Simulation summary

[r2SCAN meta-GGA] Ca2 O13 Si3 Y3 (space group No. 176) (remark: has imaginary modes): minimum phonon frequency (negative if imaginary) = -52 cm⁻¹
[r²SCAN+rVV10] Ca1 Sb2 Zn2 (space group No. 164), at T = 300 K: ω at 50% κph accumulation (100 nm grains) = 46 cm⁻¹, ω at 90% κph accumulation (100 nm grains) = 124 cm⁻¹
[HSE06 + SOC] monoclinic SrC₂, n-type carriers: Seebeck coefficient S at T = 600 K and doping concentration 1e+18 cm⁻³ = -514 μV K⁻¹, Seebeck coefficient S at T = 600 K and doping concentration 1e+19 cm⁻³ = -318 μV K⁻¹, Seebeck coefficient S at T = 600 K and doping concentration 1e+20 cm⁻³ = -139 μV K⁻¹
[r²SCAN+rVV10 and r²SCAN] Cs2 Se3 Zr1 (space group No. 63): position of the strongest infrared absorption band = 169 cm⁻¹, intensity of the strongest infrared line = 702 km/mol, infrared intensity sum = 1169 km/mol, wavenumber of the highest-lying longitudinal polar phonon = 308 cm⁻¹
[r2SCAN meta-GGA] PdSnF6 (space group R-3): net magnetization = 0.00 μB per atom
[r2SCAN meta-GGA] P2 Pd1 (space group No. 15): rate of change of the top mode's frequency with pressure = 5.2 cm-1/GPa, Grueneisen coefficient of the highest-lying vibrational mode = 1.20, minimum mode Grüneisen parameter for frequencies at or above 50 cm-1 = -0.3, bulk modulus = 107 GPa
[r²SCAN+rVV10] MgCl₂·H₂O (space group No. 62): phonon cutoff frequency = 3668 cm⁻¹, highest zone-center longitudinal optical phonon frequency = 3668 cm⁻¹, mean phonon frequency = 704 cm⁻¹, Debye temperature from the mean phonon frequency = 1351 K, largest phonon band gap = 1929 cm⁻¹, zero-point energy correction = 131.0 meV atom⁻¹
[r2SCAN meta-GGA] B20 MnGe: average linear TEC at T = 100 K = 18.4 ppm/°C, average linear TEC at T = 200 K = 25.0 ppm/°C, average linear TEC at T = 300 K = 27.0 ppm/°C, average linear TEC at T = 400 K = 27.0 ppm/°C, average linear TEC at T = 500 K = 28.0 ppm/°C, average linear TEC at T = 700 K = 28.0 ppm/°C
[HSE06 + SOC] Ag2 Ge1 Hg1 S3 Se1 (space group No. 8): intrinsic carrier concentration at 600 K = 1.2e+15 cm^-3, intrinsic carrier concentration at 900 K = 7.7e+16 cm^-3
[r²SCAN+U] Cr3 O8 Rb1 (space group No. 12): ΔEf = -1.96 eV/atom
[r2SCAN meta-GGA] Bi1 Ir1 S1 (space group No. 198), at T = 600 K: cubic anharmonicity of the forces at classical thermal amplitudes as a percentage of the harmonic term = 18, 4ph percentage of the scattering rate of heat-carrying modes = 10, coherence contribution to lattice thermal conductivity in percent = 1
[r²SCAN+rVV10] Ag3CuIn4Te8 (space group P-4), at 300 K: median heat-carrier MFP = 84 nm, median heat-carrier speed = 1.5 km s⁻¹, median τph (heat carriers) = 61 ps
[r²SCAN+U and HSE06] Mn2 Ni1 O6 Sn1 (space group No. 1): position of the strongest infrared absorption band = 480 cm⁻¹, intensity of the strongest infrared line = 1801 km/mol, infrared intensity sum = 7664 km/mol, wavenumber of the highest-lying longitudinal polar phonon = 722 cm⁻¹
[r2SCAN meta-GGA] CdZnSeS (space group P3m1): √⟨u_c²⟩ of S at 298 K = 0.104 Å, S RMS displacement ⊥ c at 298 K = 0.115 Å
[r2SCAN meta-GGA] YPd3S4 (space group Pm-3n): single-axis rms displacement u_rms (Y, 298 K) = 0.110 Å, single-axis rms displacement u_rms (Pd, 298 K) = 0.095 Å, single-axis rms displacement u_rms (S, 298 K) = 0.091 Å
[r²SCAN+U and HSE06] C1 Co1 Na3 O7 P1 (space group No. 4): position of the strongest infrared absorption band = 1538 cm⁻¹, intensity of the strongest infrared line = 1171 km/mol, infrared intensity sum = 6986 km/mol, wavenumber of the highest-lying longitudinal polar phonon = 1594 cm⁻¹
[HSE06 + SOC] Ag2 O6 P1 V1 (space group No. 12), holes in the valence band (remark: The holes are so heavy that they may hop rather than move in bands, which the calculation assumes): maximum power factor per unit relaxation time (PF/τ) at 300 K = 8.0 ×10¹⁰ W/(m K² s), maximum power factor per unit relaxation time (PF/τ) at 600 K = 11 ×10¹⁰ W/(m K² s), maximum power factor per unit relaxation time (PF/τ) at 900 K = 11 ×10¹⁰ W/(m K² s)
[r2SCAN meta-GGA] half-Heusler ScNiBi, at T = 300 K: ω at 50% κph accumulation (100 nm grains) = 73 cm⁻¹, ω at 90% κph accumulation (100 nm grains) = 106 cm⁻¹
[r2SCAN meta-GGA] Na2Sb4O7 (space group C2/c), at 300 K: intragranular κ_lat along the a axis (grain size 100 nm) = 0.87 W m-1 K-1, b-axis lattice thermal conductivity of a single 100 nm grain = 1.1 W m-1 K-1, lattice thermal conductivity κL of an individual 100 nm crystallite along the c axis = 1.6 W m-1 K-1
[r2SCAN meta-GGA] Gd1 Mo1 N3 (space group No. 15), at T = 300 K: median heat-carrier MFP = 32 nm, median heat-carrier speed = 2.5 km s⁻¹, median τph (heat carriers) = 12 ps
[r2SCAN meta-GGA] Ir1 P1 Se1 (space group No. 29): mean atomic volume = 16.6 A^3/atom
[r²SCAN + SOC] perovskite LaInO₃, holes in the valence band: Seebeck coefficient S at T = 600 K and doping concentration 1e+18 cm⁻³ = 751 μV K⁻¹, Seebeck coefficient S at T = 600 K and doping concentration 1e+19 cm⁻³ = 553 μV K⁻¹, Seebeck coefficient S at T = 600 K and doping concentration 1e+20 cm⁻³ = 360 μV K⁻¹, Seebeck coefficient S at T = 600 K and doping concentration 1e+21 cm⁻³ = 192 μV K⁻¹
[r²SCAN+U] huntite-type NdFe₃(BO₃)₄, at T = 600 K: κL,a = 2.2 W m-1 K-1, phonon thermal conductivity along b = 2.2 W m-1 K-1, lattice thermal conductivity along the c axis = 1.9 W m-1 K-1
[r²SCAN+rVV10] As4 Ba3 In2 (space group No. 15), at T = 300 K: intragranular κ_lat along the a axis (grain size 100 nm) = 0.84 W m-1 K-1, b-axis lattice thermal conductivity of a single 100 nm grain = 0.90 W m-1 K-1, lattice thermal conductivity κL of an individual 100 nm crystallite along the c axis = 0.71 W m-1 K-1